crystal	symmetry	functional	energy of formation [eV per atom]
monoclinic ordered PbGe0.25Sn0.75	Cm, monoclinic	PBEsol	0.21